{"compound": "Zn_Hf point defect close to the interface of amorphous HfO₂ on amorphous InGa₃Zn₂O₈", "system": "distance to interface 1 = 1.0 Å, in a-HfO₂, O coordination number 5", "method": "HISS", "remark": "one site in one model; involves a charge at which the stack's own anions bond to each other; not converged with the cell's size; the same calculation in HSE06 missed its lab check", "(0/-2) charge transition level above the VBM of amorphous InGa₃Zn₂O₈ [eV]": 2.54}